First-principles data

Q: What does PET-OMat-S (machine-learned potential) give for HgMnSeTe (space group P-4m2) (remark: not the ground state; without LO-TO splitting)?
A: The maximum zone-center phonon frequency (no LO-TO splitting) is 196 cm⁻¹.